First-principles data

Calculations on α-HGaO2 in Pnma with PBEsol yield a longest H–neighbour distance in the first coordination sphere of 1.043 Å.

With PBEsol, we obtain for TaVH in Cm (+0.5% biaxial strain in the (001) plane) a longest H–neighbour distance in the first coordination sphere of 1.950 Å and a relative change in the (001) interplanar spacing of -0.800 %.

With PBEsol, we obtain for sodium hydroxide in Pbcm (+0.75% biaxial strain in the (010) plane) a longest H–neighbour distance in the first coordination sphere of 0.988 Å.

Calculations on Co2ZrSnH6 in Amm2 (-0.8% biaxial strain in the (001) plane) with PBEsol yield a longest H–neighbour distance in the first coordination sphere of 1.716 Å and a relative change in the (001) interplanar spacing of 0.769 %.

With PBE, we obtain for LaOH in Fddd (at 12 GPa) a longest H–neighbour distance in the first coordination sphere of 2.277 Å and a relative volume change of -11.06 %.

With PBEsol, we obtain for InCuH2O2 in C2 (at 8 GPa) a longest H–neighbour distance in the first coordination sphere of 1.002 Å and a relative volume change of -14.60 %.